compound, case, method, remark, result
the reaction CH3CC* → CH2CC* + H* on Co(0001), -, harmonic transition-state theory on optB88-vdW//rev-vdW-DF2, the same calculation in rev-vdW-DF2 missed its lab check on barriers, "lg(k_fwd/s⁻¹) at 200 °C 5.5; lg(k_fwd/s⁻¹) at 300 °C 6.8; lg(k_fwd/s⁻¹) at 400 °C 7.7; log10(k_rev/s⁻¹) at 300 °C, per site at unit coverages 8.7"
the reaction Al(CH3)3* → Al(CH3)2* + CH3* on Al/Ni-terminated NiAl(110) precovered with 8.5 CO per nm², 0.94 nm² cell, harmonic transition-state theory on optB88-vdW//rev-vdW-DF2, "the same calculation in rev-vdW-DF2 missed its lab check on clean surfaces' barriers; it may split as it lands; the barrier may be far too high, as the top wasn't joined to the reactant; no saddle, as the path falls straight to the products", lg(k_fwd/s⁻¹) at 200 °C 7.0; lg(k_fwd/s⁻¹) at 300 °C 7.6; lg(k_fwd/s⁻¹) at 400 °C 7.9
reaction Rh(EtCp)(cod)* + O* → Rh(cyclo[CH2CH2CHCHCH2CHCHCH])(EtCp)* + OH* on Rh(111), "cod: 1,5-cyclooctadiene", harmonic transition-state theory on optB88-vdW//rev-vdW-DF2, the same calculation in rev-vdW-DF2 missed its lab check on barriers, "log10 of the site-normalized forward rate constant in s⁻¹ at unit coverages, 200 °C 0.0; log10 of the site-normalized forward rate constant in s⁻¹ at unit coverages, 300 °C 2.2; log10 of the site-normalized forward rate constant in s⁻¹ at unit coverages, 400 °C 3.7; log10(k_rev/s⁻¹) at 300 °C, per site at unit coverages -9.6"
CH3C(CH2)N* + O* → CH3C(CH)N* + OH* step on the (111) surface of Mo, -, harmonic transition-state theory on optB88-vdW//rev-vdW-DF2, the same calculation in rev-vdW-DF2 missed its lab check on barriers, "log10 of the site-normalized forward rate constant in s⁻¹ at unit coverages, 200 °C 4.3; log10 of the site-normalized forward rate constant in s⁻¹ at unit coverages, 300 °C 5.8; log10 of the site-normalized forward rate constant in s⁻¹ at unit coverages, 400 °C 6.9; log10(k_rev/s⁻¹) at 300 °C, per site at unit coverages 5.2"
reaction Ir(MeCp)(chd)* → Ir(chd)* + (MeCp)* on Ir(111), "chd: 1,3-cyclohexadiene", harmonic transition-state theory on r²SCAN+rVV10//rev-vdW-DF2, "the same calculation in rev-vdW-DF2 missed its lab check on barriers; the path may rise further; only an estimate, as no saddle converged", "lg(k_fwd/s⁻¹) at 200 °C 10.5; lg(k_fwd/s⁻¹) at 300 °C 10.8; lg(k_fwd/s⁻¹) at 400 °C 11.0; log10(k_rev/s⁻¹) at 300 °C, per site at unit coverages -16.7; reactive sticking coefficient at 300 °C (log10) 0.0"
the reaction C2H5* + O* → C2H4* + OH* on Ru(0001), -, harmonic transition-state theory on optB88-vdW//rev-vdW-DF2, the same calculation in rev-vdW-DF2 missed its lab check on barriers, "log10 of the site-normalized forward rate constant in s⁻¹ at unit coverages, 200 °C 0.5; log10 of the site-normalized forward rate constant in s⁻¹ at unit coverages, 300 °C 2.6; log10 of the site-normalized forward rate constant in s⁻¹ at unit coverages, 400 °C 4.1; log10(k_rev/s⁻¹) at 300 °C, per site at unit coverages 5.5"
BH2Cl(ads) → BHCl(ads) + H(ads) on the W(110) surface, -, harmonic transition-state theory on RPBE//rev-vdW-DF2, -, "lg(k_fwd/s⁻¹) at 200 °C 9.9; lg(k_fwd/s⁻¹) at 300 °C 10.6; lg(k_fwd/s⁻¹) at 400 °C 11.1; log10(k_rev/s⁻¹) at 300 °C, per site at unit coverages 7.7; reactive sticking coefficient at 300 °C (log10) 0.0"
chlorine transfer from adsorbed SiBrCl to the Si-terminated (10-11) surface of hexagonal MoSi2 to form adsorbed SiBr, -, harmonic transition-state theory on r²SCAN+rVV10//rev-vdW-DF2, the same calculation in rev-vdW-DF2 missed its lab check on barriers, "lg(k_fwd/s⁻¹) at 200 °C 9.1; lg(k_fwd/s⁻¹) at 300 °C 9.7; lg(k_fwd/s⁻¹) at 400 °C 10.0; log10(k_rev/s⁻¹) at 300 °C, per site at unit coverages 4.6"
CH3C(CH2)NH2(ads) → CH2C(CH2)NH2(ads) + H(ads) on Si-terminated NiSi2(111), -, harmonic transition-state theory on r²SCAN+rVV10//rev-vdW-DF2, the same calculation in rev-vdW-DF2 missed its lab check on barriers, "lg(k_fwd/s⁻¹) at 200 °C 7.6; lg(k_fwd/s⁻¹) at 300 °C 8.4; lg(k_fwd/s⁻¹) at 400 °C 9.0; log10(k_rev/s⁻¹) at 300 °C, per site at unit coverages 5.4; reactive sticking coefficient at 300 °C (log10) 0.0"
reaction Mo(N(CH3)2)3(NH)* + H* → Mo(N(CH3)2)2(NH)* + HN(CH3)2* on Mo/N-terminated β-Mo2N(001), -, harmonic transition-state theory on RPBE//rev-vdW-DF2, "the saddle is only one stage's, and another may be higher; DFT didn't follow the whole path", "log10 of the site-normalized forward rate constant in s⁻¹ at unit coverages, 200 °C -3.0; log10 of the site-normalized forward rate constant in s⁻¹ at unit coverages, 300 °C -0.4; log10 of the site-normalized forward rate constant in s⁻¹ at unit coverages, 400 °C 1.5; log10(k_rev/s⁻¹) at 300 °C, per site at unit coverages 2.7"
Hf(NH2)Cl4* → Hf(NH2)Cl3* + Cl* on Hf/N-terminated HfN(100), -, harmonic transition-state theory on r²SCAN+rVV10//rev-vdW-DF2, the same calculation in rev-vdW-DF2 missed its lab check on barriers; the program warned about an electronic state, "lg(k_fwd/s⁻¹) at 200 °C 4.9; lg(k_fwd/s⁻¹) at 300 °C 6.3; lg(k_fwd/s⁻¹) at 400 °C 7.2; log10(k_rev/s⁻¹) at 300 °C, per site at unit coverages 2.1"
CH3CH2CH3* → CH3CHCH3* + H* on Co/Si-terminated CoSi(100), -, harmonic transition-state theory on optB88-vdW//rev-vdW-DF2, the same calculation in rev-vdW-DF2 missed its lab check on barriers, "lg(k_fwd/s⁻¹) at 200 °C 4.5; lg(k_fwd/s⁻¹) at 300 °C 5.7; lg(k_fwd/s⁻¹) at 400 °C 6.6; log10(k_rev/s⁻¹) at 300 °C, per site at unit coverages 9.0; reactive sticking coefficient at 300 °C (log10) -4.9"